Computed values

Formula & Symmetry & Functional & Remark & Formation energy referenced to the P4/mmm phases of Sn3GeTe4 and Sn3GeSe4 [meV/atom] \\
\hline
Sn6Ge2TeSe7 & No. 139 & PET-OMAD-S (machine-learned potential) & doubtful: the cell and its end members may not have kept one structure & -0.875 \\